Computed values

Task: estimate the r2SCAN result for GeSi2O6 [C2].
Answer: hole self-trapping energy 0.76 eV, depth of the self-trapped hole's level 2.13 eV and depth of the level of a hole self-trapped on O 2.13 eV

Task: estimate the r²SCAN+rVV10 result for InTe2 [P-3m1].
Answer: formation energy -0.24 eV per atom

Q: What does r2SCAN give for Ni4CuGa3 [Cmmm]?
A: The shear modulus is 65 GPa and the Young's modulus is 174 GPa.

Task: estimate the PBEsol result for Ta10NbPd [P4/mmm].
Answer: net magnetic moment 0.00 μB per atom

Q: What does HSE06 give for C40 MoSi2?
A: The theoretical band gap is 0.54 eV.

Task: estimate the r²SCAN+rVV10 result for spinel HgAl2S4.
Answer: binding energy of a hydrogen-like donor 14.0 meV, orbital radius of a hydrogen-like donor 39.5 Å and static permittivity that screens a point charge 13.0

Q: What does r²SCAN+rVV10 give for a neutral O vacancy in Cs2TeO4 [Pnma] (O-rich)?
A: The formation energy is 1.21 eV.

Q: What does r²SCAN+rVV10 give for Cd3AsI2Br [Pm]?
A: The density is 4.95 g/cm³, the energy above competing phases is 33 meV/atom and the cohesive energy is 2.19 eV/atom.

Q: What does r²SCAN+rVV10 give for CsLi2Bi [P-3m1]?
A: The bulk modulus is 12 GPa.

Task: estimate the r2SCAN result for ScIn(PO4)2 [I-4m2].
Answer: bulk modulus 167 GPa

Q: What does r²SCAN+rVV10 give for TlSiAsO6 [P312]?
A: The formation energy is -1.80 eV per atom.

Task: estimate the r2SCAN result for UZrC2 [Fd-3m].
Answer: largest atomic moment 0.77 μB, magnetisation 0.04 T, size of the spin polarisation at Fermi level 16 % and lead of parallel spins over the best other order -7 meV per magnetic atom